With PET-MAD-S 1.6+D3(BJ) (machine-learned potential), we obtain for FrAgSnCl₅F (space group #1) (remark: doubtful: it relaxed to a cell whose proportions differ from the given one's by over 8%) an isotropic shear modulus μ (Hill approximation) of 6.52 GPa, a VRH-averaged elastic modulus E of 17.30 GPa, a maximum phonon frequency at Γ (simulation cell) of 513.8 1/cm, an enthalpy of mixing ΔH_mix from the P312 end members FrAgSnF₆ and FrAgSnCl₆ of -33.45 meV/atom, a Poisson's ratio (Voigt–Reuss–Hill average) of 0.328 and a longitudinal sound velocity v_l (polycrystalline) of 2.476 km/s. Calculations on a (100) film of FePd2Cu (about 8 Å thick ({110} on the underlying tetragonal axes), with Zn for the outermost Cu) with HSE06 hybrid DFT yield a calculated VBM–CBM gap of 0.0 eV. Calculations on Ba_Sr in infinite-layer SrCuO₂ (space group #123) (1 in 8) with optB88-vdW yield an average DOS within approximately ±0.4 eV of the Fermi level of 0.215 states/eV per atom. With BEEF-vdW, we obtain for Cl_O (site 6 of 8) in Hf₂WTiO₈ (space group #6) (1 in 16) a maximum site-projected spin moment of 1.811 Bohr magnetons. Calculations on Te_P (site 5 of 5) in In₅GaP₅As (space group #8) (1 in 15) with r2SCAN+D3(BJ)-ATM (remark: doubtful) yield a ΔE_sub of 0.8 eV. With DFT (PBEsol), we obtain for Mg₂NiAg(110) surface (space group #123) (6.5 Å film) a calculated VBM–CBM gap of 0.0 eV. With r2SCAN meta-GGA, we obtain for Bi₂AsS₂(010) surface (space group #12) (8.1 Å film) (remark: doubtful: the gap is so narrow that the bands may be crossed or inverted) a calculated VBM–CBM gap of 0.1 eV. With HSE06 hybrid DFT, we obtain for Sr₈N₄O (space group #216) an average electron effective mass of 0.78 m_e. Calculations on Te_S in CdHg₂S₂Se (space group #36) (1 in 12) with DFT-LDA (remark: doubtful: it includes the strain energy of another functional's geometry) yield a ΔE_sub of 0.5 eV. With DFT (PBEsol), we obtain for the (10-10) surface of Sc3O (space group R-3c) (4.8 Å film) a surface energy γ of 1.4 J m-2. Calculations on Ti_Si⁰ (next to 4 Si, 2 Ta and 2 Ti) in ordered Zr₀.₅Ti₀.₅TaSi₄ (space group #38) (36-atom cell) with r2SCAN meta-GGA yield an average DOS within approximately ±0.4 eV of the Fermi level of 0.399 states/eV per atom. Calculations on a (001) thin film of Lu₂ZrO₅ (about 11 Å thick (on the ordered crystal's own axes), with Y for the outermost Lu) with MS1 yield an ionization potential of 4.3 eV. With HSE06 hybrid DFT, we obtain for Rb₂PdH₄ (space group #136) (remark: doubtful: it includes the strain energy of another functional's geometry) a heat of formation of -0.4 eV atom⁻¹. With N12-SX, we obtain for Sn₂Se₃ (space group #167) a calculated VBM–CBM gap of 0.0 eV. With DFT (PBEsol), we obtain for Ru₃Pt₅Al₈ (space group #221) (remark: doubtful) a reflectance (589 nm) of 47.71 % and an extinction coefficient κ (λ = 589 nm) of 2.637. With r2SCAN+SOC, we obtain for ordered Sn₀.₂Ge₀.₈Se₀.₄Te₀.₆(112̄0) surface (space group #160) (6.2 Å film) (remark: doubtful: it includes the strain energy of another functional's geometry) a surface energy γ of 0.3 J m-2. With DFT (PBEsol), we obtain for Cu_Sn⁰ (next to 3 Au and 3 In) in AuCuIn₂Sn₄ (space group #156) (32-atom cell, from the pure elements) a defect formation enthalpy ΔH_f of 0.5 eV. With r2SCAN meta-GGA, we obtain for ordered CuSnP₁.₅Sb₀.₅ (space group #5) a mean P–neighbor distance (2 nearest neighbors) of 2.265 Å. Calculations on the (110) surface of Fr2Ni3S4 (space group Fmmm) (10.1 Å film) with r2SCAN meta-GGA yield a surface energy γ of 0.7 J m-2. With B3LYP, we obtain for Cs₂KCr₃Te₆ (space group #12) (remark: doubtful: it includes the strain energy of another functional's geometry) an enthalpy of mixing ΔH_mix from the R3̄m end members CsCrTe₂ and KCrTe₂ of 8.574 meV/atom. With DFT (PBEsol), we obtain for BaYPd₂Ga₂(112̄0) surface (space group #164) (6.8 Å film) an average DOS within approximately ±0.2 eV of the Fermi level of 0.898 states/eV per atom. With DFT (PBEsol), we obtain for the (110) surface of Ti3MoGa2 (space group P4/mmm) (11.3 Å film) an average DOS within approximately ±0.2 eV of the Fermi level of 0.947 states/eV per atom. With DFT (PBEsol), we obtain for V_Nb⁰ (site 1 of 2) in Ti₃Nb₂Ru₆Al (space group #25) (24-atom cell) (remark: doubtful: the average over energy may be far from the value at the Fermi level itself, and can even change the other way) an average DOS within approximately ±0.4 eV of the Fermi level of 0.410 states/eV per atom. Calculations on V_La⁰ (next to 5 Al, 4 Au and 2 La) in La₃AuAl₃ (space group #12) (42-atom cell) with r2SCAN meta-GGA yield an average DOS within approximately ±0.4 eV of the Fermi level of 0.646 states/eV per atom. With r2SCAN+D3(BJ), we obtain for Hᵢ⁰ in ordered GaSe₀.₇₅S₀.₂₅ (space group #31) (32-atom cell, from the pure elements) a defect formation enthalpy ΔH_f of 1.7 eV. With r2SCAN+D3(BJ)+SOC, we obtain for the (010) surface of FrLi2As (space group Pmmn) (14.1 Å film) a calculated minimum direct energy gap of 0.923 eV. Calculations on CeS₂(100) surface (space group #129) (12.0 Å film) with BEEF-vdW yield an ionization potential of 6.6 eV. Calculations on Sn₃Ge₂Si(100) surface (space group #119) (6.5 Å film, hydrogen-capped) with HSEsol yield a calculated minimum direct energy gap of 1.821 eV. Calculations on W_V in Cd₂InVAs₄ (space group #82) (1 in 4) with r2SCAN meta-GGA yield an average DOS within approximately ±0.4 eV of the Fermi level of 0.250 states/eV per atom. Calculations on Co₂PdNi₅(112̄0) surface (space group #160) (6.3 Å film) with r2SCAN meta-GGA yield a magnetic moment of 1.0 μ_B/atom. With HSE06 hybrid DFT, we obtain for MnAuZn₂(100) surface (space group #119) (4.0 Å film) (remark: doubtful) a DOS spin polarization near E_F of 2.83 %. With PET-OMAD-S (machine-learned potential), we obtain for the (110) surface of AuAg5 (space group P4/mmm) (6.1 Å film) a surface energy γ of 1.2 J m-2.